1. ordered InP0.5As0.5 in Cm, No. 8: PBEsol volume 26.8 Å³ per atom